First-principles data

At the r²SCAN+rVV10 level, single Ca atom on freestanding pristine monolayer InSe (remark: this method missed its lab check; may not be converged) shows a transition-state energy relative to the isolated atom, for passage through the sheet of -0.77 eV and an energy of the penetration transition state referenced to bulk Ca of 1.47 eV.
According to rev-vdW-DF2 on r²SCAN+rVV10 geometries, one Ni atom on free-standing monolayer h-BN with a single B vacancy, at 6% biaxial tension (remark: the same calculation in r2SCAN+rVV10 missed its lab check; the top is a crossing of two electronic states) has a transition-state energy relative to the isolated atom, for passage through the sheet of -8.15 eV and an energy difference between the penetration transition state and an adatom on the pristine sheet, positive if the transition state is higher of -6.61 eV.
According to r²SCAN+rVV10, lone Ti atom on a free-standing 1H-MoS$_{2}$ sheet, one layer thick, with Re substituting for one Mo (remark: this method missed its lab check) has a transition-state energy relative to the isolated atom, for passage through the sheet of -1.43 eV, an energy of the penetration transition state referenced to bulk Ti of 3.45 eV and an energy difference between the penetration transition state and an adatom on the pristine sheet, positive if the transition state is higher of 1.02 eV.
According to r²SCAN+rVV10, one K atom on free-standing monolayer 1T-PtSe2 with one Pt vacancy (remark: this method missed its lab check; the highest hop lies on one face, not in the crossing) has a transition-state energy relative to the isolated atom, for passage through the sheet of -1.49 eV, an energy of the penetration transition state referenced to bulk K of -0.57 eV and an energy difference between the penetration transition state and an adatom on the pristine sheet, positive if the transition state is higher of 0.55 eV.